First-principles data

SrAg2 (Imma, #74), (110) surface, film 10.3 angstroms in thickness; PET-OMAD-S (machine-learned potential); surface energy: 0.80 J/m2
Co2FeAl (Fm-3m), (110) surface, 6.0 Å film; SevenNet-0 (machine-learned potential); surface energy: 2.39 J/m2
Ti5CN4 (Immm, #71), (010) surface, film 8.5 angstroms in thickness; PBE; surface energy: 1.30 J/m2
NiPt (R-3m, #166), (11-20) surface, film 5.4 angstroms in thickness; CHGNet 0.3.0 (machine-learned potential); surface energy: 1.52 J/m2
Ag2BrI (C2/m), (100) surface, 19.2 Å film; PBE (remark: doubtful: the cells may differ in a second way, such as a distortion that only some of them made, so their differences needn't come from the stated change); surface energy: 0.00 J/m2
t-HfO2, (100) surface, film 7.2 angstroms in thickness; SevenNet-l3i5 (machine-learned potential); surface energy: 0.94 J/m2
2H delafossite CuInO2, (11-20) surface, film 8.4 angstroms in thickness; r²SCAN+D4 (remark: doubtful: it includes the strain energy of another functional's geometry); surface energy: 1.18 J/m2
NiRu (R-3m, #166), (11-20) surface, film 7.9 angstroms in thickness; MACE-MPA-0 (machine-learned potential); surface energy: 2.50 J/m2
In3P2Sb (Imm2, #44), (010) surface, film 12.9 angstroms in thickness; PBEsol; surface energy: 0.67 J/m2
wurtzite AlN (P63mc), (10-10) surface, 13.5 Å film; rSCAN (remark: doubtful: it includes the strain energy of another functional's geometry); surface energy: 2.39 J/m2
InSn (C2/m, #12), (010) surface, film 4.9 angstroms in thickness; PBEsol; surface energy: 0.49 J/m2
ordered Cd0.5Zn0.5O (Cm, #8), (010) surface, film 6.8 angstroms in thickness; LDA (remark: doubtful: it includes the strain energy of another functional's geometry); surface energy: 1.15 J/m2